Simulation summary

| compound | system | functional | remark | atomic binding energy to the surface, referenced to the atom in vacuum (positive if bound) [eV] |
|---|---|---|---|---|
| single Mg_ad on bare, dimerized Ge(100) (buckled, p(2×2)) | unreacted with the surface | DFT-PBEsol | the same calculation in r2SCAN+rVV10 missed its lab check | 1.78 |